Computed values

With DFT-r2SCAN, we obtain for ordered TlGaSe0.5Te0.5S (Pma2) a conduction-band effective mass of 0.36 m_e. With DFT-PBEsol, we obtain for sodium on the lithium site (NaLi) (3-fold site) in ordered LiCd0.5Zn0.5F3 (R3) (on 1 of 8 sublattice sites) a calculated widest band gap in the vicinity of the Fermi level of 3.743 eV and a calculated gap between the highest occupied and lowest unoccupied levels of 3.743 eV. Calculations on the (010) surface of ordered Sn0.5Si0.5O2 (Cmmm) (slab thickness = 12.9 Å) with PBE0@PBE yield a calculated band gap of 4.01 eV. With DFT-PBE, we obtain for the (0001) surface of Pt2Si3 (P63/mmc) (6.0 Å film) a surface energy per unit area of 1.15 J/m2. With MACE-MPA-0 (machine-learned potential), we obtain for the (10-10) surface of WN (P63mc) (5.0 Å film) a surface energy per unit area of 1.64 J/m2. Calculations on a neutral O vacancy (4-fold site) in Rb2Hf2O5 (P4/mmm) (36-atom cell, from the pure elements) with SevenNet-0+D3(BJ) (machine-learned potential) yield a formation enthalpy of 5.55 eV. Calculations on the (010) surface of Hf2CN (Pmmn) (6.9 Å film) with DFT-PBE yield a vacuum work function of 2.81 eV. Calculations on magnesium on the scandium site (MgSc) in thortveitite-type Sc2Si2O7 (16.7% Mg substitution) with DFT-PBEsol yield a calculated widest band gap in the vicinity of the Fermi level of 4.433 eV and a calculated gap between the highest occupied and lowest unoccupied levels of 0.043 eV.